Simulation summary

a-SiO2 (4.1 OH/nm²), band of the rock of CH3 bonded to O (mixed with the O-C stretch of CH3 bonded to O; 5 modes per cell) at the reacting site after the step O-H* + O-Hf(OMe)3* → (O)2Hf(OMe)2* + MeOH (earlier: Hf(OMe)4 monomer binds at O-H and loses OMe as MeOH), 1.5 nm² cell | GGA-PBEsol (remark: not checked against measurements; one small patch, and a learned potential made the glass; the product may have lower forms) | IR intensity per cell with the field normal to the surface 150 km/mol